reaction Rh(acac)(cod)* → Rh(CH3C(O)CHC(CH2)O)(cod)* + H* on Rh(111) precovered with 5.1 O per nm², 1.57 nm² cell, acac: acetylacetonate, cod: 1,5-cyclooctadiene / harmonic transition-state theory on optB88-vdW//rev-vdW-DF2 (remark: the same calculation in rev-vdW-DF2 missed its lab check on clean surfaces' barriers; any barrier to entering the layer is left out; may be too fast, as any rise to the separated fragments isn't counted) / log10 γ (reaction probability per gas-phase collision with the surface, no blocking by the layer, 300 °C) 0.0